Simulation summary

compound, space group, functional, formation energy [eV/atom]
monoclinic BaSrIn4O8, #6, MACE-MPA-0 (machine-learned potential), -2.06
Au2In2SnSb, P-4m2, MACE-MPA-0 (machine-learned potential), -0.16